Calculated properties

1. reaction AlH(CH3)2* → Al(CH3)2* + H* on Al-terminated γ-TiAl(110) precovered with 3.7 CH3CH(CH3)O per nm², A = 1.37 nm²: rev-vdW-DF2 (remark: this method missed its lab check on clean surfaces' barriers; the layer rearranges into a higher form than its reference, and a lower one may exist; the search may have missed a lower arrangement of the layer; the barrier may be far too high, as the top wasn't joined to the reactant; no saddle, as the path falls straight to the products; further bonds break past the saddle) energy of the highest point on the proposed reaction path with respect to the isolated adsorbed products 1.49 eV
2. dissociation of adsorbed O$_{2}$ into 2 adsorbed O atoms on Ir(211) at an EtCp coverage of 1.6 nm⁻², A = 1.82 nm²: r²SCAN+rVV10//rev-vdW-DF2 (remark: the same calculation in rev-vdW-DF2 missed its lab check on clean surfaces' barriers; no saddle was found on the path) energy of the highest point on the proposed reaction path with respect to the isolated adsorbed products 2.87 eV, E$_{a}$,app along the proposed path (gas-phase reactant as reference) -2.63 eV
3. the reaction Si3H8* → SiH3SiH2* + SiH3* on Co/Si-terminated CoSi(100) precovered with 8.5 Cl per nm², 1.17 nm² cell: rev-vdW-DF2 (remark: this method missed its lab check on clean surfaces' barriers; the surface itself rearranges; the layer rearranges into a higher form than its reference, and a lower one may exist; no saddle, and the path may rise further) energy of the highest point on the proposed reaction path with respect to the isolated adsorbed products 1.96 eV
4. the reaction HCOOH* → COOH* + H* on Ru(10-15) precovered with 2.4 Me-amd per nm², 1.69 nm² cell, Me-amd: N,N'-dimethylacetamidinate: RPBE//rev-vdW-DF2 (remark: no saddle, as the path falls straight to the products) energy of the highest point on the proposed reaction path with respect to the isolated adsorbed products 1.04 eV
5. Si$_{3}$H$_{8}$(ads) → SiH$_{3}$SiH$_{2}$SiH$_{2}$(ads) + H(ads) on WSi$_{2}$(112) (tetragonal, Si termination, W precoverage 18.5 nm⁻²), A = 1.24 nm²: rev-vdW-DF2 (remark: this method missed its lab check on clean surfaces' barriers; an adsorbate has partly split; an adsorbed state may be short-lived; the layer is metastable; no saddle, as the path falls straight to the products; a reactant or product has no intact minimum; further bonds break past the saddle) energy of the highest point on the proposed reaction path with respect to the isolated adsorbed products 0.16 eV
6. the reaction SiH3Cl* → SiH2Cl* + H* on Ni/Si-terminated NiSi(111) precovered with 1.9 (EtCp) per nm², 1.54 nm² cell: optB88-vdW//rev-vdW-DF2 (remark: the same calculation in rev-vdW-DF2 missed its lab check on clean surfaces' barriers; no saddle, as the path falls straight to the products) energy of the highest point on the proposed reaction path with respect to the isolated adsorbed products 1.43 eV, E$_{a}$,app along the proposed path (gas-phase reactant as reference) -0.32 eV
7. the reaction SiH2I2* → SiH2I* + I* on Si-terminated C54-TiSi2(111) precovered with 4.4 CH3CH(CH3)O per nm², 1.36 nm² cell: rev-vdW-DF2 (remark: this method missed its lab check on clean surfaces' barriers; the surface itself rearranges; the layer rearranges into a higher form than its reference, and a lower one may exist; the layer has a lower arrangement that the search missed; counts from the reactant's rearranged layer; the top may be too high, as its layer is in a higher form than the reactant's; the search may have missed a lower arrangement of the layer; getting through the layer probably has a higher barrier; no saddle, and the path may rise further) energy of the highest point on the proposed reaction path with respect to the isolated adsorbed products 1.08 eV
8. dissociation of Si$_{3}$H$_{8}$* into SiH$_{3}$SiH$_{2}$* and SiH$_{3}$* on the Si-terminated NiSi$_{2}$(111) slab precovered by CH$_{2}$CHCH$_{2}$ at 5.2 per nm², A = 1.15 nm²: rev-vdW-DF2 (remark: this method missed its lab check on clean surfaces' barriers; the surface itself rearranges; the layer rearranges into a higher form than its reference, and a lower one may exist; the layer has a lower arrangement that the search missed; the search may have missed a lower arrangement of the layer; no saddle, and the path may rise further) energy of the highest point on the proposed reaction path with respect to the isolated adsorbed products 2.62 eV
9. the reaction AlH(CH3)2* → AlH(CH3)* + CH3* on Al/Rh-terminated RhAl(110) precovered with 5.9 Cl per nm², 1.01 nm² cell: rev-vdW-DF2 (remark: this method missed its lab check on clean surfaces' barriers; the layer rearranges into a higher form than its reference, and a lower one may exist; no saddle, and the path may rise further) energy of the highest point on the proposed reaction path with respect to the isolated adsorbed products 0.45 eV, E$_{a}$,app along the proposed path (gas-phase reactant as reference) -1.85 eV